## V$_4$SiC$_2$P in P$\bar{6}$m2, no. 187
DFT (r2SCAN) results
P 3p PDOS per atom integrated over occupied states: 3.6
centre of gravity of the occupied P 3p states with respect to the Fermi energy: -4.64 eV

## Tl$_2$Ba$_2$CaCu$_2$O$_8$ in I4/mmm, no. 139
r2SCAN+U results
D(E$_F$): 0.069 per eV per atom

## Ca$_2$AuSi in P2$_1$/m, no. 11
DFT (r2SCAN) results
ρλ along the worst axis: 59.0 ×10⁻¹⁶ Ω m²

## BaMn$_2$O(PO$_4$)$_2$ in C2, no. 5
r2SCAN+U results
absolute value of eQV_zz/h at the manganese nucleus: 24.4 MHz
position of the highest-frequency peak in the manganese NQR spectrum: 7.26 MHz
electric field gradient V$_{zz}$ at P: -2.26 ×10²¹ V/m²
η$_Q$(P): 0.73

## Ag$_3$In in C2/m, no. 12
DFT (r2SCAN) results
average Bader charge of Ag: -0.12 e
average Bader charge of In: 0.36 e

## Ti$_2$Mn$_2$Ir$_2$AlSi in P$\bar{4}$m2, no. 115
DFT (r2SCAN) results
average Bader charge of Ti: 1.44 e
average Bader charge of Mn: -0.15 e
average Bader charge of Ir: -2.43 e
average Bader charge of Al: 1.98 e
average Bader charge of Si: 0.30 e

## Cs$_2$NaRhBr$_6$ in P$\bar{3}$m1, no. 164
r2SCAN+rVV10 results
Cs 5p PDOS per atom integrated over occupied states: 6.0
occupied Cs 5p band center relative to the valence band maximum: -7.06 eV
Rh 4d PDOS per atom integrated over occupied states: 7.8
occupied Rh 4d band center relative to the valence band maximum: -1.79 eV
Br 4p PDOS per atom integrated over occupied states: 5.5
occupied Br 4p band center relative to the valence band maximum: -1.87 eV

## Nb4C3N in P2/c
DFT (r2SCAN) results
atomic volume: 11.2 Å^3/atom

## K$_5$Na(S$_2$O$_6$)$_2$Cl$_2$ in P4/mnc, no. 128
DFT (r2SCAN) results
K 3p PDOS per atom integrated over occupied states: 6.0
occupied K 3p band center relative to the valence band maximum: -11.04 eV
S 3p PDOS per atom integrated over occupied states: 1.8
occupied S 3p band center relative to the valence band maximum: -6.50 eV
Cl 3p PDOS per atom integrated over occupied states: 5.8
occupied Cl 3p band center relative to the valence band maximum: -0.18 eV

## LaPdAl in P$\bar{6}$2m, no. 189
DFT (r2SCAN) results
ρλ along the worst axis: 28.8 ×10⁻¹⁶ Ω m²

## SbI$_2$Br$_3$Cl$_6$ in C2/m, no. 12
r2SCAN+rVV10 results
energy above the convex hull: 20 meV per atom
E$_{coh}$ per atom: 2.00 eV per atom
calculated density: 3.54 g/cc
DFT+SOC formation energy: -0.495 eV per atom

## Fr2KGa3F12 in R-3m
DFT (r2SCAN) results
electron effective mass m*: 0.49 m₀